Simulation summary

F occupying the oxygen site in underdense a-InGaZnO4 (ρ = 4.75 g cm⁻³), O site originally coordinated by Ga (1.82 Å) and two In (2.06 and 2.11 Å); hybrid DFT (HSE06) (remark: a learned potential made the glass; not checked against measurements; one site in one model); energy of the oxygen vacancy filling reaction with half a molecule of F2 (defect charge 0 unfilled and +1 filled, Fermi level at the conduction band minimum, negative if favoured): -3.88 eV; energy of the oxygen vacancy filling reaction with half a molecule of F2 (defect charge +2 unfilled and +1 filled, Fermi level at the conduction band minimum, negative if favoured): -4.43 eV